First-principles data

rock salt lead(II) sulfide, Ru incorporated on the Pb sublattice (Ru(Pb)), with the pure elements as reservoirs; rev-vdW-DF2 with HSE06 band edges (remark: not checked against measurements); formation energy with Fermi level in mid gap: 2.58 eV; most stable charge with Fermi level in mid gap: 1 e
HfO2:Ti (Pca2₁, Ti on 12.5% of cation sites), clamped to the polar phase's (111) plane at +2% biaxial strain, in its own lowest orientation, one quasi-random Hf28Ti4O64 cell; DFT (PBEsol) (remark: not checked against measurements); energy relative to the polar Pca21 film: 0.0 meV per formula unit
amorphous In-Ga-Zn oxide (In:Ga:Zn = 1:4:1), Ga atom (bonded to 4 O; 3.24 Å from the defect) at interstitial H (charge +1; as a hydroxyl; nearest metals Ga at 2.4 Å, Ga at 2.4 Å, Ga at 2.7 Å, In at 3.1 Å and Ga at 3.1 Å); HSE06 on r2SCAN geometries (remark: such values missed their lab check; a learned potential made the glass); quadrupole coupling C_Q of ⁷¹Ga: -11.4 MHz
P on Ta's site in amorphous Ir45Ta55, mean over sites; PBEsol on r2SCAN geometries (remark: not checked against measurements; a learned potential made the glass; only 2 sites gave a value); substitution energy (against bulk P and bulk Ta): -0.73 eV
an extra O atom in amorphous ZrB2, mean over cells; DFT (r2SCAN) (remark: not checked against measurements; a cell of the glass isn't fully settled; the settled glass's own saddles weren't calculated, which makes the barrier unsure; a learned potential made the glass); zero-point correction to the activation energy of permeation (from triplet O2 gas): 0.03 eV
alpha-aluminum oxide, Ca incorporated on the Al sublattice next to Hf incorporated on the Al sublattice (Ca(Al)–Hf(Al)), charge +2, spin 1, about C1 symmetry, nucleus: O with 4 Al at 1.88 to 2.16 Å and 1 O at 2.13 Å, 7.15 Å from the atom with the most spin; r2SCAN on HSE06 geometries (remark: in a test radical the isotropic part was over 25% off the all-electron value); isotropic ¹⁷O hyperfine coupling a: -38.4 MHz; axial ¹⁷O hyperfine coupling b (A∥ = a + 2b): -36.0 MHz
surface step SiH3CH3(ads) → CH3(ads) + SiH3(ads) on Co/Si-terminated CoSi(100) with a preadsorbed iPr-amd coverage of 1.3 nm⁻², 1.56 nm² cell, iPr-amd: N,N'-diisopropylacetamidinate; RPBE//rev-vdW-DF2 (remark: the barrier may be too high, as the path starts above the reactants' lowest state); reverse activation barrier from the separately adsorbed products: 1.28 eV; energy of the transition state relative to the gas-phase reactant: 1.19 eV
CH3 adsorbed on the Al-terminated Al3Ta(110) surface pre-covered by 5.7 I nm⁻², 1.4 nm² cell; rev-vdW-DF2 (remark: the layer rearranges into a higher form than its reference, and a lower one may exist); shortest bond from adsorbate C to surface Al: 2.00 Å; C-H bond length within the adsorbate: 1.10 Å
baddeleyite (zirconium dioxide), O interstitial (O(i)), net spin 1 μB at charge -1 and 0 μB at charge -2; DD-r2SCAN (remark: one charge is never the lowest (negative U); such values missed their lab check); vertical emission energy if radiative (electron capture at charge -1): 1.65 eV; vertical photoionization energy (electron release from charge -2): 5.15 eV
NH2/NH-terminated β-Si3N4(0001) (6.0 NH2 nm⁻², 6.0 NH nm⁻²), band of the twist of NH2 bonded to Hf and Si (mixed with the wag of NH2 bonded to Hf and Si; 2 modes per cell) at the reacting site before the step N-H* + N-HfCl3* → (N)2HfCl2* + HCl (earlier: HfCl4 binds at N-H and loses Cl as HCl), 1.5 nm² cell; DFT (PBEsol) (remark: not checked against measurements; rough, from few k-points); infrared intensity (per cell, summed over both in-plane directions): 230 km/mol
SiH2CH3 adsorbed on the Si-terminated TaSi2(10-12) surface pre-covered by 7.9 Br nm⁻², 1.53 nm² cell; optB88-vdW//rev-vdW-DF2 (remark: the same calculation in rev-vdW-DF2 missed its lab check on clean surfaces; the surface itself rearranges; the layer rearranges into a higher form than its reference, and a lower one may exist; the layer has a lower arrangement that the search missed; may include a further rebuilding of the surface); formation energy (against CH4(g), SiH4(g) and H2(g)): 0.42 eV; change in adsorption energy from the clean surface (positive if weaker): 1.04 eV
the reaction Al(CH3)3* → Al(CH3)2* + CH3* on Rh(111) precovered with 1.3 hfac per nm², 1.57 nm² cell, hfac: hexafluoroacetylacetonate; rev-vdW-DF2 (remark: this method missed its lab check on clean surfaces' barriers; an adsorbed state may be short-lived); activation barrier from the adsorbed reactant: 0.13 eV